Within LDA, Pb<sub>5</sub>Se<sub>2</sub>Te<sub>3</sub> in C2/m, no. 12 ((001) plane strained biaxially by -0.5%) (remark: doubtful: the gap is so narrow that the bands may be inverted) is found to have an effective mass of electrons of 0.11 m_0.

GeSi<sub>2</sub> in Cm, no. 8 (uniaxial [001] strain of +1.5%) was studied in GFN1-xTB (tight binding) (remark: doubtful: the gap is so narrow that the bands may be inverted), where its effective mass of electrons equals 0.31 m_0.

AlTiTaO<sub>6</sub> in P4<sub>2</sub>nm, no. 102 was studied in PBEsol+U, where its effective mass of electrons equals 1.20 m_0.

WMoS<sub>2</sub>Se<sub>2</sub> in Pm, no. 6 was studied in r2SCAN+D3(BJ) (remark: doubtful), where its effective mass of electrons equals 0.63 m_0.

Ti4PdPt3Sn4 in P-43m was studied in GLLB-SC, where its effective mass of electrons equals 1.04 m_0.

An isolated sheet of AsSbSeTe<sub>2</sub> was studied in PBE, where its effective mass of electrons equals 0.11 m_0.

ZnGa<sub>2</sub>Se<sub>4</sub> in I-4, no. 82 (keeping the CdGa<sub>2</sub>Se<sub>4</sub> lattice) was studied in r2SCAN, where its effective mass of electrons equals 0.16 m_0.

Within r2SCAN+rVV10, Sr<sub>2</sub>TiZrO<sub>6</sub> in P4/mmm, no. 123 is found to have an effective mass of electrons of 0.65 m_0.